Simulation summary

Formula & Space group & Method & ε$_∞$ (r2SCAN) & expt. \\
\hline
InKO$_2$ & R-3m & DFT (r2SCAN) & 3.59 & - \\
GaN & - & DFT (r2SCAN) & 5.43 & electronic permittivity = 5.2 \\